Simulation summary

## Al5 C3 N1 (space group No. 194)
r²SCAN+rVV10 results
bulk modulus: 182 GPa

## Cs2 Na2 Se1 (space group No. 166)
GGA-PBEsol results
density: 2.75 g/cm³
energy above competing phases: 86 meV/atom
states at Fermi level: 0.16 per eV per atom

## Bi1 Cd1 S4 Si1 (space group No. 126)
r2SCAN meta-GGA results
remark: without LO-TO splitting
highest zone-center phonon: 533 cm⁻¹

## Ir4Cu (space group R-3m)
r2SCAN meta-GGA results
density: 20.08 g/cm³
energy above competing phases: 32 meV/atom
cohesive energy: 6.42 eV/atom
states at Fermi level: 0.84 per eV per atom

## Ba2 N8 Si5 (space group No. 31)
HSE06 hybrid DFT results
computed band gap: 4.13 eV
lab value: optical gap 3.98 eV (approximate)

## Al2 Ga1 Os1 Re1 Si1 (space group No. 5)
HSEsol results
electronic permittivity: 17.68
lowest optical vibration at Γ: 130 cm⁻¹
highest vibration at Γ, with the longitudinal shift: 466 cm⁻¹

## N4 Ta2 Ti3 (space group No. 164)
r²SCAN, for the best-conducting or the mean polarisation results
remark: above a zero of ε1 at 2.97 eV that is too damped to count
energy of the lowest plasmon for the best-conducting or the mean polarisation: 16.60 eV

## ordered W0.5Mo0.5SeS(10-2) slab (space group No. 6)
r²SCAN+rVV10 results
remark: may be polar
surface energy: 1.02 J/m²

## Pt3SnO8 (space group P2/m), temperature: 300
Boltzmann equation in r²SCAN results
mean lattice thermal conductivity in r2SCAN at 300 K: 42.9 W/(m K)
lattice thermal conductivity in its worst direction at 300 K by the Boltzmann equation in r2SCAN: 35.20 W/(m K)
ratio of the best direction's lattice thermal conductivity to the worst's at 300 K by the Boltzmann equation in r2SCAN: 1.56
mean width of the phonons, as a share of their frequency, at 300 K by the Boltzmann equation in r2SCAN: 0.50 %
share of the lattice thermal conductivity that is tunnelling between modes at 300 K by the Boltzmann equation in r2SCAN: 0.49 %

## Ge2 Ta3 (space group No. 127)
r2SCAN meta-GGA results
lowest plasma frequency of any direction: 2.89 eV
highest plasma frequency of any direction: 4.32 eV
plasma frequency along a: 4.32 eV
plasma frequency along b: 4.32 eV
plasma frequency along c: 2.89 eV
root-mean-square Fermi velocity: 4.26 10⁵ m/s

## Cu1 Li1 O2 (space group No. 12), temperature: 300
Boltzmann equation in PET-MAD, on a structure that the potential relaxed and DFT didn't results
mean lattice thermal conductivity at 300 K by the Boltzmann equation in a learned potential: 13.43 W/(m K)
lattice thermal conductivity in its best direction at 300 K by the Boltzmann equation in a learned potential: 29.84 W/(m K)
lattice thermal conductivity in its worst direction at 300 K by the Boltzmann equation in a learned potential: 4.25 W/(m K)
ratio of the best direction's lattice thermal conductivity to the worst's at 300 K by the Boltzmann equation in a learned potential: 7.01
mean lattice thermal conductivity with one isotope of each element at 300 K by the Boltzmann equation in a learned potential: 13.55 W/(m K)
mean width of the phonons, as a share of their frequency, at 300 K by the Boltzmann equation in a learned potential: 4.21 %

## ZnGaPS (space group R3m)
HSE06 hybrid DFT results
least vertical distance from the electrons' band to the next, near its edge, in HSE06, up to 5 eV: 0.24 eV